First-principles data

CrAu4 [I4/m] was studied in r²SCAN, where its bare plasma frequency ω_pl equals 4.71 eV, its square root of the mean-square Fermi velocity equals 7.46 ×10⁵ m/s, its ρ_0λ product equals 17.7 ×10⁻¹⁶ Ω m², its minimum plasma frequency equals 4.39 eV, its maximum plasma energy ħω_p equals 5.29 eV and its ρλ product along the best axis equals 13.8 ×10⁻¹⁶ Ω m².
Cu2Au3Zn4 [C2/m, monoclinic] was studied in r²SCAN, where its bare plasma frequency ω_pl equals 7.81 eV, its square root of the mean-square Fermi velocity equals 11.1 ×10⁵ m/s, its ρ_0λ product equals 9.32 ×10⁻¹⁶ Ω m², its minimum plasma frequency equals 7.49 eV, its maximum plasma energy ħω_p equals 8.34 eV and its ρλ product along the best axis equals 8.29 ×10⁻¹⁶ Ω m².
SrPtAs2 [Cmcm] was studied in r²SCAN, where its bare plasma frequency ω_pl equals 4.45 eV, its square root of the mean-square Fermi velocity equals 7.74 ×10⁵ m/s, its ρ_0λ product equals 19.9 ×10⁻¹⁶ Ω m², its minimum plasma frequency equals 2.65 eV, its maximum plasma energy ħω_p equals 5.60 eV and its ρλ product along the best axis equals 14.2 ×10⁻¹⁶ Ω m².
Within r²SCAN, PtAuSb [C2/m, monoclinic] is found to have a bare plasma frequency ω_pl of 5.33 eV, a square root of the mean-square Fermi velocity of 8.50 ×10⁵ m/s, a ρ_0λ product of 15.4 ×10⁻¹⁶ Ω m², a minimum plasma frequency of 4.55 eV, a maximum plasma energy ħω_p of 6.11 eV and a ρλ product along the best axis of 12.1 ×10⁻¹⁶ Ω m².
MgRh2CuB [P4/mmm, tetragonal] was studied in r²SCAN, where its bare plasma frequency ω_pl equals 2.29 eV, its square root of the mean-square Fermi velocity equals 5.55 ×10⁵ m/s, its ρ_0λ product equals 55.1 ×10⁻¹⁶ Ω m², its minimum plasma frequency equals 2.17 eV, its maximum plasma energy ħω_p equals 2.35 eV and its ρλ product along the best axis equals 55.0 ×10⁻¹⁶ Ω m².
Ca4SnSb [P4/mmm, tetragonal] was studied in r²SCAN, where its bare plasma frequency ω_pl equals 2.41 eV, its square root of the mean-square Fermi velocity equals 3.89 ×10⁵ m/s, its ρ_0λ product equals 33.9 ×10⁻¹⁶ Ω m², its minimum plasma frequency equals 2.33 eV, its maximum plasma energy ħω_p equals 2.55 eV and its ρλ product along the best axis equals 30.0 ×10⁻¹⁶ Ω m².
CaRu2SiAs [I4mm, tetragonal] was studied in r²SCAN, where its bare plasma frequency ω_pl equals 3.84 eV, its square root of the mean-square Fermi velocity equals 4.15 ×10⁵ m/s, its ρ_0λ product equals 15.2 ×10⁻¹⁶ Ω m², its minimum plasma frequency equals 3.71 eV, its maximum plasma energy ħω_p equals 4.08 eV and its ρλ product along the best axis equals 12.6 ×10⁻¹⁶ Ω m².
SrCaPdPt [Amm2] was studied in r²SCAN, where its bare plasma frequency ω_pl equals 1.41 eV, its square root of the mean-square Fermi velocity equals 3.12 ×10⁵ m/s, its ρ_0λ product equals 95.5 ×10⁻¹⁶ Ω m², its minimum plasma frequency equals 1.05 eV, its maximum plasma energy ħω_p equals 1.89 eV and its ρλ product along the best axis equals 55.9 ×10⁻¹⁶ Ω m².